First-principles data

Calculations on Y on Al's site next to Zn on Al's site in alpha-Al2O3 (R-3c) (charge +2, spin 3/2, about C1 symmetry, nucleus: Y with 8 O at 2.07 to 3.02 Å, part of the defect, 3.04 Å from the atom with the most spin) with DD-PBE0 on HSE06 geometries (remark: the ground state is unsure; the isotropic part lacks core polarization) yield an isotropic hyperfine constant a of yttrium-89 of -4.83 MHz and a ⁸⁹Y dipolar hyperfine coupling constant T (A∥ = A_iso + 2T) of -0.84 MHz. With DD-PBE0 on HSE06 geometries, we obtain for Cl at the O position (Cl_O) in cubic Y₂O₃ (charge -1, spin 1, about C1 symmetry, nucleus: Y with 5 O at 2.18 to 2.45 Å and 1 Cl at 2.66 Å, with the most spin) (remark: hardly checked against measurements for such a metal; the orbital term is left out, and may be large; the isotropic part lacks core polarization) an isotropic hyperfine constant a of yttrium-89 of -44.6 MHz and a ⁸⁹Y dipolar hyperfine coupling constant T (A∥ = A_iso + 2T) of -2.47 MHz. With DD-PBE0 on HSE06 geometries, we obtain for Y at the Si position (Y_Si) in zinc blende SiGe (F4̄3m, #216) (an ordered alloy, charge 0, spin 1/2, about Cs symmetry, nucleus: Y with 4 Ge at 2.73 to 2.82 Å and 1 Si at 3.33 Å, part of the defect, 2.82 Å from the atom with the most spin) (remark: sensitive to the k-mesh; rough, as it's sensitive to the k-mesh; the isotropic part lacks core polarization) an isotropic hyperfine constant a of yttrium-89 of -1.75 MHz and a ⁸⁹Y dipolar hyperfine coupling constant T (A∥ = A_iso + 2T) of -4.57 MHz. Calculations on Y at the Zr position (Y_Zr) in HfZrO₄ (Pc, #7) (polar orthorhombic phase, Hf and Zr in alternate (001) planes, charge +1, spin 1, about C1 symmetry, nucleus: Y with 8 O at 2.14 to 3.04 Å, part of the defect, 2.38 Å from the atom with the most spin) with PBEsol on HSE06 geometries (remark: a lower, rearranged state exists; the isotropic part lacks core polarization) yield an isotropic hyperfine constant a of yttrium-89 of 1.53 MHz and a ⁸⁹Y dipolar hyperfine coupling constant T (A∥ = A_iso + 2T) of -0.23 MHz.